W6MoSn (Pm-3); MS1; volume per atom: 16.3 A^3/atom
MgSc2Cd (P4/mmm); PET-OMat-S (machine-learned potential); volume per atom: 22.6 A^3/atom